Simulation summary

r2SCAN gives NbNi$_2$ZnSb$_2$ [I$\bar{4}$2d] a formation energy per atom of -0.26 eV atom⁻¹.
r2SCAN+rVV10 gives Mg$_2$SiS$_4$ [I$\bar{4}$] a mean atomic volume of 21.9 A^3/atom.
r2SCAN predicts that Al$_3$Cr$_3$P$_2$Te$_6$ [R$\bar{3}$m] has a formation energy per atom of -0.41 eV atom⁻¹.
HSEsol predicts that BaZnOTe [P6$_3$mc] has a calculated direct gap E$_g$^dir of 2.98 eV, a calculated density of 5.74 g cm⁻³ and an energy relative to competing phases of 28 meV atom⁻¹.
PBE gives sulvanite-type Cu$_3$VSe$_4$ a mean atomic volume of 22.4 A^3/atom.
r2SCAN predicts that CsLaCd$_3$Te$_5$ [R3m] has a magnetic moment per atom of 0.00 μB per atom.
r2SCAN gives BaRh$_4$As$_{12}$ [Im$\bar{3}$] a mean atomic volume of 18.9 A^3/atom.
HSE06 gives Ba$_3$TaO$_4$(AsO$_4$) [R3m] a calculated band-gap energy of 6.13 eV.